## tetragonal rutile SnO<sub>2</sub>, Y<sub>Sn</sub>, net spin 1 μB at charge 0 and 0 μB at charge -1
HSE06 results
remark: from an extrapolated curve; such values missed their lab check
ΔE<sub>rel</sub> at q = 0, initial geometry q = -1: 1.04 eV
electron–phonon coupling strength (Huang–Rhys factor) in charge state 0, from the geometry of charge state -1: 34